Simulation summary

We ran the study of adsorption in HSE06 (starting from r²SCAN's structures) on the (001) Zn3Ba2Ge5 surface (P-4m2, #115) and found that its adsorption energy of N by HSE06 is 0.14 eV.
We ran the study of adsorption in HSE06 (starting from r²SCAN's structures) on the (10-14) Ti16C5N3 surface (R-3m, #166) (remark: on one of two sides that nearly tie) and found that its adsorption energy of N by HSE06 is -4.04 eV.
We ran the study of adsorption in HSE06 (starting from r²SCAN's structures) on the (110) surface of C15 HfW2 (Fd-3m) and found that its adsorption energy of N by HSE06 is -3.41 eV, its adsorption energy of O by HSE06 is -3.07 eV and its adsorption energy of N less that of O by HSE06 is -0.345 eV.
When the (001) SnGaZnSb3 surface (Imm2, #44) is calculated with the study of adsorption in HSE06 (starting from r²SCAN's structures) (remark: at this coverage), the adsorption energy of N by HSE06 is 1.86 eV.
We ran the study of adsorption in HSE06 (starting from r²SCAN's structures) on the (107) In2Nb5 surface (I4/mmm, #139) and found that its adsorption energy of N by HSE06 is -2.83 eV.
When the (110) B2 GaNi surface (Pm-3m, #221) (slab: large) is calculated with the study of adsorption in HSE06 (starting from r²SCAN's structures), the adsorption energy of N by HSE06 is 1.13 eV, the adsorption energy of O by HSE06 is 0.89 eV and the adsorption energy of N less that of O by HSE06 is 0.244 eV.
When the (001) W3Nb5 surface (Cmmm, #65) is calculated with the study of adsorption in HSE06 (starting from r²SCAN's structures) (remark: on one of two sides that nearly tie), the adsorption energy of N by HSE06 is -1.95 eV, the adsorption energy of O by HSE06 is -2.27 eV and the adsorption energy of N less that of O by HSE06 is 0.326 eV.
We ran the study of adsorption in HSE06 (starting from r²SCAN's structures) on the (110) surface of YNb2Ga4 (I4/mmm) and found that its adsorption energy of N by HSE06 is -1.46 eV.